Calculations on NbAu2 (P6/mmm) (r2SCAN structure) with r2SCAN + Boltzmann transport with a constant relaxation time (remark: this method missed its lab check on Hall coefficients for a constant mean free path; the lattice has imaginary phonons at 295 K in one or more functionals; a component's sign depends on the scattering that is assumed; so anisotropic that a polycrystal's value can lie far from the mean) yield a low-field Hall coefficient R0 for H ∥ a at T = 295 K of 0.564 ×10⁻¹⁰ m³/C, a low-field ordinary RH (295 K, H ∥ c) of 18.1 ×10⁻¹⁰ m³/C and a direction-averaged initial slope dρ_H/dB of the ordinary Hall resistivity at 295 K (negative if electron-like) of 6.41 ×10⁻¹⁰ m³/C.
Calculations on Hf6NiSb2 (P-62m) (r2SCAN lattice parameters and atomic positions) with HSE06 + Boltzmann transport with a constant relaxation time (remark: the same calculation in r2SCAN missed its lab check on Hall coefficients for a constant mean free path; so anisotropic that a polycrystal's value can lie far from the mean) yield a low-field Hall coefficient R0 for H ∥ a at T = 295 K of -1.89 ×10⁻¹⁰ m³/C, a low-field ordinary RH (295 K, H ∥ c) of 45.1 ×10⁻¹⁰ m³/C and a direction-averaged initial slope dρ_H/dB of the ordinary Hall resistivity at 295 K (negative if electron-like) of 13.8 ×10⁻¹⁰ m³/C.
With LAK + Boltzmann transport with a constant relaxation time, we obtain for Heusler Ni2TaGa (r2SCAN lattice parameters and atomic positions) (remark: the same calculation in r2SCAN missed its lab check on Hall coefficients for a constant mean free path; the lattice has imaginary phonons at 295 K in one or more functionals) an ordinary RH (295 K, B → 0) of 1.72 ×10⁻¹⁰ m³/C.
Calculations on TiB (Pnma) (r2SCAN-optimized geometry with lattice parameters b < c < a) with PBEsol + Boltzmann transport with a constant mean free path (remark: the same calculation in r2SCAN missed its lab check; so anisotropic that a polycrystal's value can lie far from the mean) yield a low-field Hall coefficient R0 for H ∥ a at T = 295 K of 0.268 ×10⁻¹⁰ m³/C, a weak-field ordinary Hall coefficient at 295 K with the magnetic field along the b axis of 1.92 ×10⁻¹⁰ m³/C, a low-field ordinary RH (295 K, H ∥ c) of 0.417 ×10⁻¹⁰ m³/C and a direction-averaged initial slope dρ_H/dB of the ordinary Hall resistivity at 295 K (negative if electron-like) of 0.870 ×10⁻¹⁰ m³/C.
Calculations on B2 HfRh (r2SCAN lattice parameters and atomic positions) with r2SCAN + Boltzmann transport with a constant mean free path (remark: this method missed its lab check; the lattice has imaginary phonons at 295 K in one or more functionals) yield an ordinary RH (295 K, B → 0) of -0.818 ×10⁻¹⁰ m³/C.
With r2SCAN + SOC + Boltzmann transport with a constant relaxation time, we obtain for orthorhombic Ni2Ge (geometry optimized at the r²SCAN level, axis convention b < a < c) (remark: the same calculation in r2SCAN missed its lab check on Hall coefficients for a constant mean free path; the mean Hall coefficient's sign depends on the scattering that is assumed) a low-field Hall coefficient R0 for H ∥ a at T = 295 K of 0.932 ×10⁻¹⁰ m³/C, a weak-field ordinary Hall coefficient at 295 K with the magnetic field along the b axis of -2.65 ×10⁻¹⁰ m³/C, a low-field ordinary RH (295 K, H ∥ c) of 2.83 ×10⁻¹⁰ m³/C and a direction-averaged initial slope dρ_H/dB of the ordinary Hall resistivity at 295 K (negative if electron-like) of 0.372 ×10⁻¹⁰ m³/C.
Calculations on ZrOsGe (P-62m) (r2SCAN lattice parameters and atomic positions) with LAK + Boltzmann transport with a constant mean free path (remark: the same calculation in r2SCAN missed its lab check; a component's sign depends on the scattering that is assumed; so anisotropic that a polycrystal's value can lie far from the mean) yield a low-field Hall coefficient R0 for H ∥ a at T = 295 K of -0.903 ×10⁻¹⁰ m³/C, a low-field ordinary RH (295 K, H ∥ c) of -12.7 ×10⁻¹⁰ m³/C and a direction-averaged initial slope dρ_H/dB of the ordinary Hall resistivity at 295 K (negative if electron-like) of -4.85 ×10⁻¹⁰ m³/C.
Calculations on CaGa4 (I4/mmm) (r2SCAN lattice parameters and atomic positions) with HSE06 + Boltzmann transport with a constant relaxation time (remark: the same calculation in r2SCAN missed its lab check on Hall coefficients for a constant mean free path; so anisotropic that a polycrystal's value can lie far from the mean) yield a low-field Hall coefficient R0 for H ∥ a at T = 295 K of 2.28 ×10⁻¹⁰ m³/C, a low-field ordinary RH (295 K, H ∥ c) of 4.37 ×10⁻¹⁰ m³/C and a direction-averaged initial slope dρ_H/dB of the ordinary Hall resistivity at 295 K (negative if electron-like) of 2.98 ×10⁻¹⁰ m³/C.
Calculations on YNiAl2 (Cmcm) (r2SCAN structure, axes a < c < b) with r2SCAN + Boltzmann transport with a constant relaxation time (remark: this method missed its lab check on Hall coefficients for a constant mean free path; a component's sign depends on the scattering that is assumed; so anisotropic that a polycrystal's value can lie far from the mean) yield a low-field Hall coefficient R0 for H ∥ a at T = 295 K of 0.620 ×10⁻¹⁰ m³/C, a weak-field ordinary Hall coefficient at 295 K with the magnetic field along the b axis of 2.74 ×10⁻¹⁰ m³/C, a low-field ordinary RH (295 K, H ∥ c) of 3.38 ×10⁻¹⁰ m³/C and a direction-averaged initial slope dρ_H/dB of the ordinary Hall resistivity at 295 K (negative if electron-like) of 2.25 ×10⁻¹⁰ m³/C.
Calculations on L12 ScPt3 (Pm-3m) (r2SCAN structure) with HSE06 + Boltzmann transport with a constant relaxation time (remark: the same calculation in r2SCAN missed its lab check on Hall coefficients for a constant mean free path) yield an ordinary RH (295 K, B → 0) of 2.34 ×10⁻¹⁰ m³/C.
With PBEsol + Boltzmann transport with a constant mean free path, we obtain for LaIrIn2 (Cmcm) (after r2SCAN structural relaxation, unit cell with a < c < b) (remark: the same calculation in r2SCAN missed its lab check; the mean Hall coefficient's sign depends on the scattering that is assumed) a low-field Hall coefficient R0 for H ∥ a at T = 295 K of -5.33 ×10⁻¹⁰ m³/C, a weak-field ordinary Hall coefficient at 295 K with the magnetic field along the b axis of 1.03 ×10⁻¹⁰ m³/C, a low-field ordinary RH (295 K, H ∥ c) of -2.10 ×10⁻¹⁰ m³/C and a direction-averaged initial slope dρ_H/dB of the ordinary Hall resistivity at 295 K (negative if electron-like) of -2.13 ×10⁻¹⁰ m³/C.
Calculations on Ca2Pd3Ge (R-3m) (r2SCAN lattice parameters and atomic positions) with LAK + Boltzmann transport with a constant mean free path (remark: the same calculation in r2SCAN missed its lab check; a component's sign depends on the scattering that is assumed) yield a low-field Hall coefficient R0 for H ∥ a at T = 295 K of -2.91 ×10⁻¹⁰ m³/C, a low-field ordinary RH (295 K, H ∥ c) of 1.45 ×10⁻¹⁰ m³/C and a direction-averaged initial slope dρ_H/dB of the ordinary Hall resistivity at 295 K (negative if electron-like) of -1.46 ×10⁻¹⁰ m³/C.
Calculations on MoP4 (C2/c) (r2SCAN structure, axes a < c < b) with LAK + Boltzmann transport with a constant mean free path (remark: the same calculation in r2SCAN missed its lab check; its Fermi surface is small, so slight doping could change this greatly; a component's sign depends on the scattering that is assumed) yield a direction-averaged initial slope dρ_H/dB of the ordinary Hall resistivity at 295 K (negative if electron-like) of -116 ×10⁻¹⁰ m³/C.
With PBEsol + Boltzmann transport with a constant relaxation time, we obtain for triclinic IrTe2 (P-1) (r2SCAN structure, axes a < b < c) (remark: the same calculation in r2SCAN missed its lab check on Hall coefficients for a constant mean free path; without dispersion, so weakly bound layers or chains may lie too far apart; the mean Hall coefficient's sign depends on the scattering that is assumed; so anisotropic that a polycrystal's value can lie far from the mean) a direction-averaged initial slope dρ_H/dB of the ordinary Hall resistivity at 295 K (negative if electron-like) of -0.434 ×10⁻¹⁰ m³/C.
Calculations on CdI2-type RhTe2 with RPBE + Boltzmann transport with electron-phonon scattering (remark: the same calculation in r2SCAN missed its lab check on Hall coefficients for a constant mean free path; without dispersion, so weakly bound layers or chains may lie too far apart) yield a low-field Hall coefficient R0 for H ∥ a at T = 295 K of 0.580 ×10⁻¹⁰ m³/C, a low-field ordinary RH (295 K, H ∥ c) of 0.892 ×10⁻¹⁰ m³/C, a direction-averaged initial slope dρ_H/dB of the ordinary Hall resistivity at 295 K (negative if electron-like) of 0.684 ×10⁻¹⁰ m³/C and a μ_Hall (295 K, e-ph scattering only, from direction-averaged quantities) of 1.5 cm²/Vs.
With PBEsol + Boltzmann transport with a constant relaxation time, we obtain for Pd3Bi2S2 (I213) (r2SCAN lattice parameters and atomic positions) (remark: the same calculation in r2SCAN missed its lab check on Hall coefficients for a constant mean free path) an ordinary RH (295 K, B → 0) of 10.3 ×10⁻¹⁰ m³/C.
Calculations on L12 TiPd3 (Pm-3m) (r2SCAN structure) with r2SCAN + Boltzmann transport with a constant mean free path (remark: this method missed its lab check; the mean Hall coefficient's sign depends on the scattering that is assumed) yield an ordinary RH (295 K, B → 0) of -10.3 ×10⁻¹⁰ m³/C.
With HSE06 + Boltzmann transport with a constant relaxation time, we obtain for FeSi-type ZrSb (r2SCAN lattice parameters and atomic positions) (remark: the same calculation in r2SCAN missed its lab check on Hall coefficients for a constant mean free path; the mean Hall coefficient's sign depends on the scattering that is assumed) an ordinary RH (295 K, B → 0) of -0.361 ×10⁻¹⁰ m³/C.
With r2SCAN + SOC + Boltzmann transport with a constant mean free path, we obtain for NbO (Pm-3m) (r2SCAN lattice parameters and atomic positions) (remark: the same calculation in r2SCAN missed its lab check; the mean Hall coefficient's sign depends on the scattering that is assumed) an ordinary RH (295 K, B → 0) of -0.821 ×10⁻¹⁰ m³/C.
With LAK + Boltzmann transport with a constant relaxation time, we obtain for CaPdIn2 (Cmcm) (after r2SCAN structural relaxation, unit cell with a < c < b) (remark: the same calculation in r2SCAN missed its lab check on Hall coefficients for a constant mean free path; a component's sign depends on the scattering that is assumed) a low-field Hall coefficient R0 for H ∥ a at T = 295 K of -0.595 ×10⁻¹⁰ m³/C, a weak-field ordinary Hall coefficient at 295 K with the magnetic field along the b axis of 3.34 ×10⁻¹⁰ m³/C, a low-field ordinary RH (295 K, H ∥ c) of 1.18 ×10⁻¹⁰ m³/C and a direction-averaged initial slope dρ_H/dB of the ordinary Hall resistivity at 295 K (negative if electron-like) of 1.31 ×10⁻¹⁰ m³/C.
With PBEsol + Boltzmann transport with a constant relaxation time, we obtain for Na2CdPb (F-43m) (r2SCAN lattice parameters and atomic positions) (remark: the same calculation in r2SCAN missed its lab check on Hall coefficients for a constant mean free path) an ordinary RH (295 K, B → 0) of -22.4 ×10⁻¹⁰ m³/C.
Calculations on Ni2ScAl (Fm-3m) with PBEsol + Boltzmann transport with electron-phonon scattering (remark: the same calculation in r2SCAN missed its lab check on Hall coefficients for a constant mean free path) yield an ordinary RH (295 K, B → 0) of 1.41 ×10⁻¹⁰ m³/C and a 295 K carrier Hall mobility (phonon scattering only) of 11 cm²/Vs.
Calculations on ZrCoP (Pnma) (geometry optimized at the r²SCAN level, axis convention b < a < c) with HSE06 + Boltzmann transport with a constant mean free path (remark: the same calculation in r2SCAN missed its lab check; its Fermi surface is small, so slight doping could change this greatly) yield a low-field Hall coefficient R0 for H ∥ a at T = 295 K of -227 ×10⁻¹⁰ m³/C, a weak-field ordinary Hall coefficient at 295 K with the magnetic field along the b axis of 30.0 ×10⁻¹⁰ m³/C, a low-field ordinary RH (295 K, H ∥ c) of 132 ×10⁻¹⁰ m³/C and a direction-averaged initial slope dρ_H/dB of the ordinary Hall resistivity at 295 K (negative if electron-like) of -21.8 ×10⁻¹⁰ m³/C.
Calculations on KSn2 (P63/mmc) (r2SCAN structure) with r2SCAN + Boltzmann transport with a constant mean free path (remark: this method missed its lab check; the bands' parts of the mean Hall coefficient nearly cancel, so unequal scattering could change even its sign) yield a low-field Hall coefficient R0 for H ∥ a at T = 295 K of 0.043 ×10⁻¹⁰ m³/C, a low-field ordinary RH (295 K, H ∥ c) of -4.33 ×10⁻¹⁰ m³/C and a direction-averaged initial slope dρ_H/dB of the ordinary Hall resistivity at 295 K (negative if electron-like) of -1.41 ×10⁻¹⁰ m³/C.